{"formula": "amorphous In-Ga-Zn-O (In:Ga:Zn = 3:1:1)", "case": "O atom (bonded to 2 In and 2 Ga; to 1 In and 3 Ga without the defect; 3.01 Å from the defect) at interstitial H (charge -1; as a hydroxyl; nearest metals Ga at 2.5 Å, In at 2.6 Å, In at 2.6 Å, Ga at 2.6 Å and In at 3.1 Å)", "xc": "r²SCAN", "remark": "not checked against measurements; a learned potential made the glass; metals trap two of the electrons, and in HSE06 such forms are almost never as stable as charge +1; without the cell's charged background, about 0.2 eV higher per unit of positive charge; with the core hole its sign may differ", "initial-state contribution to the O 1s binding energy shift from the average over O atoms in the defect-free film [eV]": 0.36, "O 1s binding energy shift without final-state effects, relative to the same atom in the absence of the defect [eV]": 0.50}
{"formula": "amorphous In-Ga-Zn-O (In:Ga:Zn = 1:3:6)", "case": "O atom (bonded to 3 Ga; 3.05 Å from the defect) at an O vacancy holding one H (charge +1; as H on metal; the missing O was bonded to 1 In, 1 Ga and 2 Zn; nearest metals Zn at 1.9 Å, Zn at 2.0 Å, Ga at 2.4 Å, In at 2.4 Å and Zn at 2.9 Å)", "xc": "r²SCAN", "remark": "not checked against measurements; a learned potential made the glass; without the cell's charged background, about 0.2 eV higher per unit of positive charge; with the core hole its sign may differ", "initial-state contribution to the O 1s binding energy shift from the average over O atoms in the defect-free film [eV]": 0.28, "O 1s binding energy shift without final-state effects, relative to the same atom in the absence of the defect [eV]": 0.05}
{"formula": "non-crystalline In-Zn oxide of metal composition In:Zn = 1:3", "case": "O atom (neighbours Zn at 1.97 Å (which has 4 O), Zn at 1.98 Å (3 O), Zn at 2.07 Å (4 O), In at 2.31 Å (5 O); 2.62 Å from the defect) at an O vacancy holding one H (charge +1; as H on metal; the missing O was bonded to 2 In and 2 Zn; nearest metals Zn at 1.9 Å, Zn at 2.2 Å, In at 2.4 Å, In at 2.4 Å and Zn at 3.1 Å)", "xc": "r²SCAN", "remark": "not checked against measurements; a learned potential made the glass; without the cell's charged background, about 0.2 eV higher per unit of positive charge; with the core hole its sign may differ", "initial-state contribution to the O 1s binding energy shift from the average over O atoms in the defect-free film [eV]": 0.58, "O 1s binding energy shift without final-state effects, relative to the same atom in the absence of the defect [eV]": 0.39}
{"formula": "non-crystalline Ga-Zn oxide of metal composition Ga:Zn = 5:1", "case": "O atom (neighbours Ga at 1.83 Å (which has 4 O), Ga at 1.87 Å (5 O), Ga at 1.88 Å (4 O)), melt-quench model no. 4, without defects", "xc": "r²SCAN", "remark": "not checked against measurements; a learned potential made the glass", "initial-state contribution to the O 1s binding energy shift from the average over O atoms in the defect-free film [eV]": 0.28}
{"formula": "amorphous In-Ga oxide (In:Ga = 1:5)", "case": "O atom (bonded to 1 In and 2 Ga; 2.97 Å from the defect) at an O vacancy holding one H (charge -1; as H on metal; the missing O was bonded to 1 In and 2 Ga; nearest metals In at 1.9 Å, Ga at 2.0 Å, Ga at 2.8 Å, Ga at 3.5 Å and Ga at 3.6 Å)", "xc": "r²SCAN", "remark": "not checked against measurements; a learned potential made the glass; it may ionize in a larger cell; metals trap two of the electrons, and in HSE06 such forms are almost never as stable as charge +1; without the cell's charged background, about 0.2 eV higher per unit of positive charge; with the core hole its sign may differ", "initial-state contribution to the O 1s binding energy shift from the average over O atoms in the defect-free film [eV]": -0.20, "O 1s binding energy shift without final-state effects, relative to the same atom in the absence of the defect [eV]": -0.34}
{"formula": "non-crystalline In-Ga oxide of metal composition In:Ga = 1:2", "case": "O atom (bonded to 3 In and 1 Ga; 3.81 Å from the defect) at interstitial H (charge +1; as a hydroxyl; nearest metals Ga at 2.3 Å, In at 2.4 Å, In at 2.6 Å, Ga at 2.7 Å and In at 2.9 Å)", "xc": "r²SCAN", "remark": "not checked against measurements; a learned potential made the glass; without the cell's charged background, about 0.2 eV higher per unit of positive charge; with the core hole its sign may differ", "initial-state contribution to the O 1s binding energy shift from the average over O atoms in the defect-free film [eV]": 0.19, "O 1s binding energy shift without final-state effects, relative to the same atom in the absence of the defect [eV]": 0.14}
{"formula": "amorphous In-Ga-Zn-O (In:Ga:Zn = 1:3:2)", "case": "O atom (bonded to 3 Ga; 2.90 Å from the defect) at an O vacancy (charge 0; the missing O was bonded to 1 In and 2 Ga; nearest metals Ga at 1.8 Å, In at 1.8 Å, Ga at 2.8 Å, Ga at 3.3 Å and Zn at 3.3 Å)", "xc": "r²SCAN", "remark": "not checked against measurements; a learned potential made the glass; with the core hole its sign may differ", "initial-state contribution to the O 1s binding energy shift from the average over O atoms in the defect-free film [eV]": -0.39, "O 1s binding energy shift without final-state effects, relative to the same atom in the absence of the defect [eV]": -0.34}
{"formula": "non-crystalline In-Ga oxide of metal composition In:Ga = 2:1", "case": "O atom (bonded to 4 In; 3.31 Å from the defect) at an O vacancy (charge +2; the missing O was bonded to 3 In; nearest metals In at 2.2 Å, In at 2.3 Å, In at 2.5 Å, In at 3.4 Å and In at 3.4 Å)", "xc": "r²SCAN", "remark": "not checked against measurements; a learned potential made the glass; without the cell's charged background, about 0.2 eV higher per unit of positive charge; with the core hole its sign may differ", "initial-state contribution to the O 1s binding energy shift from the average over O atoms in the defect-free film [eV]": 0.15, "O 1s binding energy shift without final-state effects, relative to the same atom in the absence of the defect [eV]": 0.25}
{"formula": "non-crystalline In-Zn oxide of metal composition In:Zn = 2:1", "case": "O atom (bonded to 1 In and 2 Zn; 2.92 Å from the defect) at interstitial H (charge +1; as a hydroxyl; nearest metals Zn at 2.5 Å, In at 2.6 Å, In at 2.6 Å, Zn at 2.7 Å and In at 2.8 Å)", "xc": "r²SCAN", "remark": "not checked against measurements; a learned potential made the glass; without the cell's charged background, about 0.2 eV higher per unit of positive charge; with the core hole its sign may differ", "initial-state contribution to the O 1s binding energy shift from the average over O atoms in the defect-free film [eV]": -0.30, "O 1s binding energy shift without final-state effects, relative to the same atom in the absence of the defect [eV]": 0.06}
{"formula": "amorphous In-Ga-Zn oxide (In:Ga:Zn = 3:2:1)", "case": "O atom (bonded to 1 In, 1 Ga and 1 Zn; 3.45 Å from the defect) at an O vacancy holding two H (charge +2; as one H on metal and a hydroxyl; the missing O was bonded to 2 In and 2 Ga; nearest metals Ga at 1.7 Å, In at 2.3 Å, In at 2.4 Å, Ga at 2.6 Å and In at 3.5 Å)", "xc": "r²SCAN", "remark": "not checked against measurements; a learned potential made the glass; without the cell's charged background, about 0.2 eV higher per unit of positive charge; with the core hole its sign may differ", "initial-state contribution to the O 1s binding energy shift from the average over O atoms in the defect-free film [eV]": 0.35, "O 1s binding energy shift without final-state effects, relative to the same atom in the absence of the defect [eV]": 0.24}
{"formula": "amorphous In-Ga-Zn-O (In:Ga:Zn = 1:1:4)", "case": "O atom (bonded to 4 Zn; 2.85 Å from the defect) at an O vacancy (charge 0; the missing O was bonded to 3 Zn; nearest metals Zn at 1.6 Å, Zn at 1.7 Å, Zn at 2.1 Å, Zn at 3.0 Å and Zn at 3.0 Å)", "xc": "r²SCAN", "remark": "not checked against measurements; a learned potential made the glass; with the core hole its sign may differ", "initial-state contribution to the O 1s binding energy shift from the average over O atoms in the defect-free film [eV]": -0.09, "O 1s binding energy shift without final-state effects, relative to the same atom in the absence of the defect [eV]": 0.18}
{"formula": "amorphous In-Ga oxide (In:Ga = 1:1)", "case": "O atom (bonded to 2 In and 1 Ga; to 3 In and 1 Ga without the defect; 3.69 Å from the defect) at interstitial H (charge -1; as a hydroxyl; nearest metals Ga at 2.4 Å, Ga at 2.6 Å, Ga at 2.6 Å, In at 2.7 Å and In at 3.4 Å)", "xc": "r²SCAN", "remark": "not checked against measurements; a learned potential made the glass; metals trap two of the electrons, and in HSE06 such forms are almost never as stable as charge +1; without the cell's charged background, about 0.2 eV higher per unit of positive charge; with the core hole its sign may differ", "initial-state contribution to the O 1s binding energy shift from the average over O atoms in the defect-free film [eV]": -0.13, "O 1s binding energy shift without final-state effects, relative to the same atom in the absence of the defect [eV]": -0.39}